First-principles data

With HSE06, we obtain for a Br substitutional in Ge (germanium) a nearest-neighbour distance d_NN of Br (neighbour: Ge), charge +2 of 2.66 angstrom, a distance of the Br atom from the lattice site, charge +2 of 0.16 angstrom, a nearest-neighbour distance d_NN of Br (neighbour: Ge), charge 0 of 2.61 angstrom, a distance of the Br atom from the lattice site, charge 0 of 0.94 angstrom, a nearest-neighbour distance d_NN of Br (neighbour: Ge), charge -1 of 2.48 angstrom and a distance of the Br atom from the lattice site, charge -1 of 1.42 angstrom. With r2SCAN+rVV10, we obtain for a substitutional Br impurity at the Se site in cristobalite-like germanium diselenide (space group I4̄2d) a nearest-neighbour distance d_NN of Br (neighbour: Ge), charge -1 of 2.32 angstrom and a distance of the Br atom from the lattice site, charge -1 of 0.25 angstrom.